Computed values

With RPBE//rev-vdW-DF2, we obtain for the elementary step CH3C(C)C(C)CH2* + * → CH3C(C)C(C)CH* + H* on Ru(10-11) (remark: not checked against measurements) a reaction energy (each species adsorbed separately) of 0.12 eV.

Calculations on the reaction C4H10N* → C4H8 + NH2* at a full inhibitor layer of butylamine (bound by BuNH2 → C4H10N* + ½ H2; 5.9 per nm²) on clean Mo(110) (1.54 nm² cell) with r2SCAN+rVV10 (remark: this method missed its lab check on layers' densities and losses) yield a reaction energy (to the adsorbed products) of 0.66 eV, a reaction energy (to the separated products) of 1.52 eV and a desorption energy of the gaseous product of 0.87 eV.